trisilylamine adsorbed on bare α-quartz SiO2(0001), closed by siloxane bridges, non-dissociative adsorption, θ = 0.70 nm⁻² / r²SCAN+rVV10 / E_def(surface) 0.00 eV / distortion energy of the adsorbate, E_dist,ads 0.04 eV / interaction energy of the deformed adsorbate and surface -0.46 eV / dispersion component of the adsorption energy from the nonlocal correlation functional -0.32 eV
wurtzite indium mononitride in P63mc, oxygen atom occupying a nitrogen lattice site (ON), BTE-RTA, T = 300 K, q = +1, n_def = 1e20 cm⁻³, carrier-phonon scattering not included / HSE06 (partly with r²SCAN force constants) + T-matrix and Boltzmann transport (remark: the same calculation in r2SCAN missed its lab check on dopants that give free carriers; the defect's scattering is probably a little low) / cut-off frequency below which phonon modes account for 50% of the lattice heat conduction 2.2 THz / MFP below which phonons contribute 50% of the lattice thermal conductivity 260 nm
aqueous cleavage of the Si-H bond of Si(OSiH3)(SiH3)2-H (a cluster model of silicon's native oxide) by F⁻, 1 M etchant, 3 more waters treated explicitly, associative channel / LC-ωPBE-D3(BJ)/SMD//B3LYP-D4 (remark: this method missed its lab check; the change with temperature is unreliable) / log10 of the reaction rate per bond in 1/s from the Eyring equation at 80 °C with 1 M etchant -2.6
transition state in the aqueous cleavage of the Si-Si bond of SiH2(SiH3)-SiH3 (a cluster model of silicon) by water (helped by H3PO4), 3 further explicit waters, etchant at 1 mol/L, direct path with no adduct; at this point: Si-O forms, Si-Si breaks and 3 H transfers / B3LYP-D4/C-PCM / Si-Si bond distance (bond to the leaving group) 2.926 Å / modulus of the imaginary frequency ωi 71 1/cm / interatomic distance r(Si-O) for the developing bond 1.765 Å / angle between the forming bond and the leaving-group bond 175 deg
amorphous In-Ga-Zn oxide (In:Ga:Zn = 4:2:3), metal atom (of those within 4 Å) whose 1s level changes most at interstitial H (charge +1) / r²SCAN ΔSCF (remark: not checked against measurements; a learned potential made the glass; without the cell's charged background, about 0.2 eV higher per unit of positive charge; some sites include a lasting rearrangement of the glass) / site-averaged Zn 2p CLS (11 Zn sites, site BE minus mean Zn BE in the defect-free film) 0.30 eV / lowest Zn 2p chemical shift from the mean zinc binding energy in the defect-free film (11 sites where the atom is zinc) -0.01 eV / highest Zn 2p core-level shift among 11 Zn sites, relative to the mean Zn 2p binding energy of the defect-free film 0.71 eV
gas-phase reaction AlF → Al + F / r²SCAN-D4//PBE0-D3(BJ) (remark: not checked against measurements) / heat of reaction, ΔH, at 298 K 662.4 kJ/mol
CHCHC_ads on nickel (111) / rev-vdW-DF2 / net QTAIM charge on the adsorbate -0.71 e / adsorption-induced work function change at a coverage of one adsorbate per 0.85 nm² -0.47 eV / top harmonic vibrational frequency of the adsorbed species 3004 1/cm
TaN(001)/a-HfO2/TaN(001) MIM structure with 4.8 added oxygen atoms per nm², O atom (bonded to 3 Hf at 2.09 to 2.15 Å; 1.9 Å from the defect's centre; 4.3 Å into the amorphous HfO2 from the electrode's outer plane) at an O vacancy (3.8 Å into the amorphous HfO2 from the electrode's outer plane) in a stack / LAK ΔSCF on r²SCAN geometries (remark: atoms' shifts narrowly missed their lab check; one small model of the interface; the stack has a lower, rebuilt form; the shift's zero is unsure by a few tenths of an eV) / O 1s core-level shift (CLS) referenced to the average binding energy 3 to 5.5 Å from the metal in amorphous HfO2 with the defect absent 0.76 eV
Ar + Br system (two neutral atoms in free space), lowest-energy state found, with respect to the isolated atoms / scalar-relativistic ωB97M-V (remark: not checked against measurements) / interaction energy ΔE_int at 0.5 Å 1215.7 eV / interaction energy ΔE_int at 0.6 Å 683.0 eV / interaction energy ΔE_int at 0.7 Å 421.6 eV / interaction energy ΔE_int at 0.8 Å 276.7 eV / interaction energy ΔE_int at 0.9 Å 186.1 eV / interaction energy ΔE_int at 1 Å 125.3 eV
zirconium boride in P6/mmm, W dissolved, element-rich limits at μi = μi(pure element) or where a vacancy formation energy reaches zero, other compounds neglected / optB86b-vdW on r²SCAN geometries (remark: the same calculation in r2SCAN missed its lab check; may not be converged with the cell's size; this route is in doubt) / Q (V_Zr mechanism, equilibrium, Zr-rich, from the most stable site) 11.46 eV / equilibrium activation energy for diffusion by the Zr vacancy mechanism, relative to its most stable site (B-rich limit) 8.30 eV
clean NiAl(110) slab, surface Ni atom (bonded to 6 Al and 4 Ni, and to In of the adsorbate; 0.2 Å below the adsorbate-free surface's top heavy atom; one of 2 alike) beside reacted InMe3 (split into C2H6In (on Al and Ni) and CH3 (on Al and Ni)), surface concentration Γ = 1.08 nm⁻² / r²SCAN ΔSCF on r²SCAN+rVV10 geometries (remark: its lab check passed, but had no case like this; other products may be lower) / Ni 2p3/2 core-level binding energy relative to EF (calibrated against one experimental peak) 852.79 eV / Ni 2p3/2 chemical shift referenced to the substrate's own Ni 2p3/2 line -0.08 eV / initial-state contribution to the substrate-referenced nickel 2p3/2 binding-energy shift -0.12 eV / Ni 2p3/2 final-state shift vs. the substrate line 0.04 eV
amorphous Ta2O5 film surface with an areal OH density of 4.7/nm², reaction O-H* + Ru(dmpd)2 → O-Ru(dmpd)* + Hdmpd (Ru(dmpd)2 = bis(2,4-dimethylpentadienyl)ruthenium), lateral cell area: 1.27 nm² / r²SCAN+rVV10 (remark: one patch of a glass that a learned potential made; the slab has a lower form) / lower bound on the saddle-point imaginary frequency 1191 1/cm / zero-point energy of the transition state less that of the separated reactants -0.08 eV
amorphous In-Ga-Zn-O (In:Ga:Zn = 5:1:3), In atom (bonded to 6 O; to 5 O without the defect; 2.63 Å from the defect) at interstitial H (charge -1; as a hydroxyl; nearest metals Zn at 2.4 Å, In at 2.6 Å, In at 2.7 Å, In at 2.7 Å and In at 2.8 Å) / r2SCAN meta-GGA (remark: not checked against measurements; a learned potential made the glass; it may ionize in a larger cell; metals trap two of the electrons, and in HSE06 such forms are almost never as stable as charge +1; without the cell's charged background, about 0.2 eV higher per unit of positive charge; with the core hole its sign may differ) / ΔEB(In 1s, initial state) with respect to the pristine-film In average -0.24 eV / In 1s binding energy shift without final-state effects, relative to the same atom in the absence of the defect -0.39 eV
CsCl-type IrAl(110) with one surface Al vacancy per cell, cell cross-section parallel to the surface: 101 Å² / PBEsol + spin-orbit coupling + Boltzmann transport (remark: the same calculation in r2SCAN missed its lab check on pure metals; a wider cell would probably scatter more) / non-specularity 1 − p of electron scattering (0 if specular) 0.325 / Δρ·d per surface, thick-film limit, averaged over current directions 14.09 μΩ cm nm / excess resistivity × film thickness per surface, thick-film limit, for current flow along [001] 9.69 μΩ cm nm / excess resistivity × film thickness per surface, thick-film limit, for current flow along [1-10] 18.36 μΩ cm nm / diffuse-scattering cross-section of a single defect 13.3 Å² / defect-induced increase in the resistivity-thickness product, scaled to a defect density of 1 nm⁻² 5.77 μΩ cm nm
otherwise H-terminated Si(001)-(2×1), reaction F* + H* → HF(g) (recombinative desorption) at the two atoms of one dimer (Si-F and Si-H), periodic cell with a 2.36 nm² cross section / HSE06-D3(BJ)//r²SCAN+rVV10 with a CCSD(T) cluster correction (remark: not checked against measurements) / E(separated products) − E(initial state) 3.14 eV / reaction energy (to the adsorbed products, before desorption) 2.95 eV / desorption energy of the gas-phase product 0.19 eV
boron-doped SiGe (F-43m) with a dopant concentration of 3.7×10²⁰ atoms/cm³ (1.56% of the silicon replaced), ordered alloy, neutral dopants in a periodic supercell, undoped r2SCAN lattice parameters, without SOC / TASK on r²SCAN geometries (remark: the same calculation in HSE06 missed its lab check) / m*_opt (holes) 0.273 m_0 / plasma energy Ep without background dielectric screening 1.36 eV
the Σ89 (850)[001] symmetric tilt grain boundary in fcc Al / r2SCAN meta-GGA / site-to-nucleus distance of the largest interstitial site 2.29 Å
TiN (100), bare, reaction HfCl4 → HfCl3* + Cl* at a full inhibitor layer of 3-hexyne (bound by hexyne → C6H9* + ½ H2; 2.8 per nm²), less one molecule per cell,, A = 1.78 nm², P = 10 Pa / transition-state theory on optB88-vdW//r²SCAN+rVV10 (remark: not checked against measurements; its electronic state is in doubt; the product can fall back, so it assumes a further step that takes 1 s; with estimated vibrations) / log10 of the net rate per site in s⁻¹ at 150 °C, ignoring competing reactions -9.4 / log10 of the net rate per site in s⁻¹ at 250 °C, ignoring competing reactions -7.4 / log10 of the net rate per site in s⁻¹ at 350 °C, ignoring competing reactions -6.2
atomic Cl on the stepped Mo(321) surface, Cl coverage 1.8 atoms/nm², lowest-energy site / RPBE on rescaled rev-vdW-DF2 geometries (remark: the same calculation in rev-vdW-DF2 missed its lab check on pure metals) / adsorption energy (Cl taken from gaseous HCl minus ½ H2, negative if exothermic) -2.03 eV
peroxide O-O bond arising from self-trapping of holes (net charge +2) in InGaZnO4 glass cooled at 3 K ps⁻¹, averaged over VBM sites / HSE06 (relaxed in HSE06) (remark: a learned potential made the glass; not checked against measurements, and a related check on crystals missed) / effective correlation energy U -0.77 eV
zinc-blende cadmium(II) telluride in F-43m, tin atom occupying a tellurium lattice site (SnTe), under the most favourable growth conditions for the dopant, Δμ_Sn = 0 eV and Δμ_Te = -1.03 eV relative to the elemental phases / r²SCAN+rVV10 with HSE06 band edges (remark: an unsure finite-size correction; not checked against measurements) / charge-state +4 formation energy (EF at the VB maximum) 1.05 eV
O in place of one Si atom in the top plane of the Si-terminated C49-TiSi2(021) surface, axes a < c < b, O relaxes off the site / RPBE on rescaled rev-vdW-DF2 geometries (remark: the same calculation in rev-vdW-DF2 missed its lab check on pure metals; the real surface would probably be partly covered by its own adatoms) / substitution energy of O for Si (O referenced to gas-phase H2O minus H2, Si to solid Si) -0.85 eV / E_seg (vs. equivalent site 5.4 Å deep, negative when this site is preferred) -2.75 eV
gaseous W(CO)3(N2)⁺, doublet, cation of: tricarbonyl(dinitrogen)tungsten / ωB97X-D3(BJ) / highest Hirshfeld spin density on any one CO ligand 0.10 / Hirshfeld spin population on the dinitrogen ligand 0.04
the gas-phase reaction HfCp2Cl2 + cyclo[NHSiH2NHSiH2] → Hf(NHSiH2NHSiH2(cyclo[CHCHCHCHCH]))CpCl2, second reactant: a molecular model of a silazane ring of two Si; surface modeled: silicon nitride / ωB97M-V//ωB97X-D3(BJ) / Eckart κ(T) for the highest transition state at T = 100 °C 1 / Eckart κ(T) for the highest transition state at T = 200 °C 1 / Eckart κ(T) for the highest transition state at T = 300 °C 1 / Eckart κ(T) for the highest transition state at T = 400 °C 1